According to PBE, Ca$_{2}$AsH (P4/mmm) has a heat of formation of -0.98 eV per atom.
At the PBEsol level, Ag6GaSn (Pmm2) (+3% biaxial strain in the (001) plane, other dimensions held) shows an average nearest-neighbor distance of 2.896 Å, a shortest bond length from Sn to its first coordination sphere of 2.944 Å and a maximum first-shell Sn–neighbour separation r$_{max}$ of 3.013 Å.
According to PET-OMat-S+D3(BJ) (machine-learned potential), ZnCdCu$_{4}$Si$_{2}$Se$_{8}$ (Pm) has a heat of formation of -0.34 eV per atom.
At the PBE level, InAlB$_{2}$N$_{4}$ (Pm) shows a ρ$_{calc}$ of 4.345 g cm⁻³, an average nearest-neighbor distance of 1.623 Å, a cell parameter a of 5.028 Å, a unit-cell edge length b of 2.764 Å, a unit-cell parameter c of 6.185 Å and a β angle of the conventional unit cell of 102.6 deg.
At the HSE06@PBE level, BiSbSeTe$_{2}$ (Pm) shows a calculated electronic band gap of 0.16 eV.
According to Tersoff (force field), 39R-SiC (R3m) (+2.25% uniaxial strain along [0001]) has an E$_{strain}$ of 8.440 meV/atom and an applied uniaxial stress (σ > 0 for tension) of 11.49 GPa.
According to rev-vdW-DF2, the niobium carbide NbC (R3m) has a near-Fermi-level density of states (DOS, window half-width ≈ 0.2 eV) of 0.435 states/eV per atom and a ⟨v$_{F}$⟩ of 3.005 10⁵ m/s.
According to r²SCAN+rVV10, Ti$_{3}$Pt$_{3}$GeSi$_{2}$ (P$\bar{6}$2m) (+2% (0001) biaxial strain, out-of-plane dimension fixed) has a calculated electronic band gap of 0.00 eV.